crystal, space group, case, theory, remark, highest zone-center phonon frequency [cm⁻¹]
C₈H₄Cl₂N₂, "C2/c, No. 15", -, PET-MAD-S 1.6+D3(BJ) (machine-learned potential), without LO-TO splitting, 3193
Si₂H₈NO₂P, "P2₁/c, No. 14", -, r2SCAN+D3(BJ)-ATM, without LO-TO splitting, 3108
LuHBrI, "P-3m1, No. 164", -, PET-MAD-S 1.6+D3(BJ) (machine-learned potential), without LO-TO splitting, 1068
SbGa₃P₄, "P3m1, No. 156", -, PET-MAD-S 1.6 (machine-learned potential), without LO-TO splitting, 372
Ti3Mo2Al, P4/mmm, -, EAM (force field), doubtful: it relaxed to a cell whose proportions differ from the given one's by over 8%; without LO-TO splitting, 269
tin hafnium sulfide Sn₂HfS₆, -, freestanding sheet, MACE-MPA-0 (machine-learned potential), without LO-TO splitting, 310
Sc3AlIn2F14, Imm2, -, PET-MAD-S 1.6 (machine-learned potential), without LO-TO splitting, 628
intermetallic Ni₃Pd, "I4/mmm, No. 139", -, r²SCAN, without LO-TO splitting, 273
magnesium molybdenum sulfide MgMo₅S₈, "F-43m, No. 216", -, PBEsol, without LO-TO splitting, 558
Ba5As2OSe, P4/mmm, -, SevenNet-0 (machine-learned potential), without LO-TO splitting, 283
intermetallic RuCo₂CuAl₄, "R-3m, No. 166", -, MACE-MPA-0 (machine-learned potential), without LO-TO splitting, 331
gallium aluminum arsenide Ga₄Al₃As₇, "P1, No. 1", -, GFN1-xTB (tight binding), without LO-TO splitting, 334
La₂Si₂O₇, "Fd-3m, No. 227", -, PBEsol, without LO-TO splitting, 658
intermetallic Mg₂InBi₅, "I4/mmm, No. 139", -, r²SCAN, doubtful: it relaxed to a cell whose proportions differ from the given one's by over 8%; without LO-TO splitting, 108
ErOH, F-43m, -, PBEsol, without LO-TO splitting, 1049
gold silver fluoride AuAgF₆, "P312, No. 149", -, SevenNet-0 (machine-learned potential), without LO-TO splitting, 470
intermetallic Mn₂CoPt₂Ni, "P4mm, No. 99", -, PBEsol, not the ground state; without LO-TO splitting, 257
intermetallic Mn₅Fe₄Rh, "P4/mmm, No. 123", -, PET-OMat-S (machine-learned potential), without LO-TO splitting, 277
ordered Hf₀.₅Zr₀.₅Ag₄, "C2/m, No. 12", -, PBEsol, without LO-TO splitting, 215
Al₄SbSe₃, "I4/mmm, No. 139", -, PBEsol, without LO-TO splitting, 291
lead cadmium sulfide Pb₃CdS₄, "P4/mmm, No. 123", -, PET-MAD-S 1.6 (machine-learned potential), without LO-TO splitting, 266
FeC₄N₆, "P4₂/mnm, No. 136", -, PBEsol, without LO-TO splitting, 2331
Cr2Au3Cu, P4/mmm, -, PET-OMat-S (machine-learned potential), not the ground state; without LO-TO splitting, 190
Ga₃Al₂N₃Sb₂, "Cm, No. 8", -, SevenNet-l3i5 (machine-learned potential), without LO-TO splitting, 651
barium manganese nitride BaMn₂N₃, "Cmcm, No. 63", -, PET-OMat-S (machine-learned potential), without LO-TO splitting, 749
HgZn₄S₂Te₃, "Cm, No. 8", -, PET-OMAD-S (machine-learned potential), without LO-TO splitting, 312
KHCl2, R-3m, -, BEEF-vdW, without LO-TO splitting, 768
Ba2Al2P2O, I4/mmm, -, MACE-MPA-0 (machine-learned potential), without LO-TO splitting, 318
IrBO₃, "R-3c, No. 167", -, PET-OMat-S (machine-learned potential), without LO-TO splitting, 1295
hafnium zirconium vanadium oxide HfZr₃VO₁₀, "R3m, No. 160", -, SevenNet-0 (machine-learned potential), without LO-TO splitting, 591
Bi3SbSeTe5, R3m, -, GFN1-xTB (tight binding), without LO-TO splitting, 215
La4Sn3, R-3, -, PBEsol, without LO-TO splitting, 136